Simulation summary

Crystal  Space group  System  Method  Frequency below which heat is carried in 100 nm grains (50%) [cm-1]  Frequency below which heat is carried in 100 nm grains (90%) [cm-1]
Li2CN2  I4/mmm  at 300 K  r2SCAN  130  290